Simulation summary

Compound; Symmetry; Theory; Result
TiCu₂Au₂; C2/m, No. 12; DFT (r2SCAN); "interband ε2 (0.5 eV) 36; interband ε2 (0.75 eV) 27; interband ε2 (1 eV) 29; interband ε2 (1.25 eV) 36; interband ε2 (1.5 eV) 34; interband ε2 (2 eV) 21"
LaCo₃Cu₂; P6/mmm, No. 191; DFT (r2SCAN); "interband ε2 (3 eV) 14; interband ε2 (5 eV) 7.2"
Ca₂Pt₂Au; C2/c, No. 15; DFT (r2SCAN); "interband ε2 (0.5 eV) 38; interband ε2 (0.75 eV) 39; interband ε2 (1 eV) 28; interband ε2 (1.25 eV) 18; interband ε2 (1.5 eV) 17; interband ε2 (2 eV) 15"
La2Pd2In3; C2/m; DFT (r2SCAN); "interband ε2 (0.5 eV) 59; interband ε2 (0.75 eV) 61; interband ε2 (1 eV) 39; interband ε2 (1.25 eV) 29; interband ε2 (1.5 eV) 27; interband ε2 (2 eV) 18"
HfTa₅Ru₆; Cmmm, No. 65; DFT (r2SCAN); "interband ε2 (0.5 eV) 93; interband ε2 (0.75 eV) 51; interband ε2 (1 eV) 33; interband ε2 (1.25 eV) 24; interband ε2 (1.5 eV) 21; interband ε2 (2 eV) 20"
ScRu₂Si; P4/mmm, No. 123; DFT (r2SCAN); "interband ε2 (3 eV) 14; interband ε2 (5 eV) 17"
YNiAl₂; Cmcm, No. 63; DFT (r2SCAN); "interband ε2 (3 eV) 10; interband ε2 (5 eV) 8.5"
La8AuZn2; C2/m; DFT (r2SCAN); "interband ε2 (3 eV) 8.3; interband ε2 (5 eV) 5.0"
La₂CuSb₄; P4̄m2, No. 115; r2SCAN+rVV10; "interband ε2 (3 eV) 12; interband ε2 (5 eV) 8.4"
Ta₃GaN; Cmcm, No. 63; DFT (r2SCAN); "interband ε2 (0.5 eV) 50; interband ε2 (0.75 eV) 40; interband ε2 (1 eV) 36; interband ε2 (1.25 eV) 30; interband ε2 (1.5 eV) 31; interband ε2 (2 eV) 26"
Cu₄Al₃; R3̄, No. 148; DFT (r2SCAN); "interband ε2 (0.5 eV) 22; interband ε2 (0.75 eV) 11; interband ε2 (1 eV) 15; interband ε2 (1.25 eV) 26; interband ε2 (1.5 eV) 35; interband ε2 (2 eV) 35"
BaIr2GaGe; P4/nmm; DFT (r2SCAN); "interband ε2 (3 eV) 12; interband ε2 (5 eV) 6.5"
La₂Pt₄Ga₃P; P4̄m2, No. 115; DFT (r2SCAN); "interband ε2 (0.5 eV) 71; interband ε2 (0.75 eV) 49; interband ε2 (1 eV) 37; interband ε2 (1.25 eV) 25; interband ε2 (1.5 eV) 20; interband ε2 (2 eV) 11"
Nb₄MoMn₅; P4/mmm, No. 123; DFT (r2SCAN); "interband ε2 (3 eV) 25; interband ε2 (5 eV) 16"
CaIn₄; C2/m, No. 12; DFT (r2SCAN); "interband ε2 (3 eV) 14; interband ε2 (5 eV) 3.6"
YbTaH7; P21/m; DFT (r2SCAN); "interband ε2 (3 eV) 1.5; interband ε2 (5 eV) 3.3"